Computed values

compound & symmetry & system & functional & remark & result \\
\hline
triclinic CoNi$_7$Si$_8$ & #2 & native Si interstitial ($\mathrm{Si_{i}}$) & r2SCAN & with one Ni atom pushed out of its site & volume occupied by a single inserted Si atom 18.3 Å³ \\
tetragonal PtS & #84 & H interstitial ($\mathrm{H_{i}}$) & the study of a defect (r2SCAN, against HSE06's band edges) & - & ΔH$_f$ of the defect at E$_F$ = E$_{VBM}$ + E$_g$/2 in its most favorable growth limit 0.50 eV \\
tetragonal scheelite BiVO$_4$ & #88 & neutral O vacancy ($\mathrm{Vac_{O}}$), O-rich & r2SCAN & - & E$_f$ 3.87 eV \\
β-Ga$_2$Se$_3$ & - & P at the Se position (PSe) & the study of a defect (r2SCAN, along one configuration coordinate) & - & full width at half maximum of the defect emission at 300 K 0.36 eV; total Huang-Rhys (HR) factor of the defect centre 21.0 \\
SrGeTeO6 & P312 & - & r2SCAN+rVV10 & - & net spin moment 0.00 μB per atom \\
orthorhombic La$_3$PtSn(001) slab & #62 & - & r2SCAN+rVV10 & - & surface energy 1.01 J m⁻² \\
Ba2PbUO6 & Fm-3m & - & HSE06 & - & N$_v$*K* for holes (HSE06) 4.1; smallest eigenvalue of the HSE06 hole effective mass tensor 2.45 m0; HSE06 hole effective mass along the heaviest direction 2.45 m0; HSE06 minimum direct VB1–VB2 splitting near the VBM 1.53 eV; assured N$_v$*K* for holes (HSE06) 4.1; assured hole density-of-states effective mass (HSE06) 5.62 m0 \\
orthorhombic Ta$_4$Pd & #69 & - & r2SCAN & - & net spin moment 0.00 μB per atom \\